Calculated properties

## SiHCl₃(ads) on clean Ti(0001), coverage 0.84 per nm², intact
r²SCAN+rVV10 results
remark: the slab's magnetism is unchecked; the slab's magnetism is probably much exaggerated; at best metastable, as a reacted form is lower in r2SCAN+rVV10
d_min(Cl_ads-Ti_surf): 3.00 Å
largest change in d(Si–Cl) from the free to the adsorbed molecule: 0.013 Å
largest change in d(Si–H) from the free to the adsorbed molecule: 0.001 Å